formula & symmetry & system & theory & cleavage energy per unit area [meV/Å^2] & direction-averaged surface stress (tensile positive) [N/m] \\
\hline
tetragonal Ca3Cu2O4Br2 & I4/mmm, no. 139 & (001) surface plane, Br-terminated, with Ca beneath & r2SCAN+rVV10 & 18.8 & 0.3 \\